First-principles data

Within binary-encounter-Bethe (BEB) theory on G0W0 levels//ωB97X-D3(BJ), gaseous SiMe3(NHMe) (name: trimethyl(methylamino)silane) (remark: not checked against measurements) is found to have a total electron ionization cross section at 70 eV of 18.9 Å², a total electron ionization cross section at 100 eV of 18.2 Å², a total electron ionization cross section at 200 eV of 14.2 Å², a total electron ionization cross section at 500 eV of 8.18 Å² and a total electron ionization cross section at 1000 eV of 4.92 Å².
Within r2SCAN on r2SCAN+rVV10 geometries, 2H-MoSe2 (space group P63/mmc) with Tc replacing 4.17% of the Mo atoms (6.7×10²⁰ cm⁻³) (bulk layered crystal, periodic neutral dopants, undoped r2SCAN+rVV10 lattice, site symmetry mm2, no SOC) (remark: not checked against measurements; another form is close in energy, and other methods may prefer it; other states lie between the host-like edges) is found to have a calculated bandgap shift upon doping, measured between the host-like band edges of -0.006 eV.
gaseous Cu(acac)(thf) (name: (acetylacetonato)(tetrahydrofuran)copper) was studied in binary-encounter-Bethe (BEB) theory on Hartree-Fock orbitals with an ωB97M-V threshold (remark: not checked against measurements; its ionization threshold is unsure), where its total electron ionization cross section at 50 eV equals 24.9 Å², its total electron ionization cross section at 70 eV equals 27.5 Å², its total electron ionization cross section at 100 eV equals 27.9 Å², its total electron ionization cross section at 200 eV equals 23.8 Å², its total electron ionization cross section at 500 eV equals 15.0 Å² and its total electron ionization cross section at 1000 eV equals 9.38 Å².
Within LAK on r2SCAN geometries, Sn-doped rutile GeO2 (P42/mnm) with 4.17% of the Ge sites substituted (1.5×10²¹ cm⁻³) (periodically repeated neutral dopants, lattice constants fixed at the undoped r2SCAN values, no SOC) (remark: not checked against measurements) is found to have a number of free charge carriers in the host bands per impurity atom of 0.00.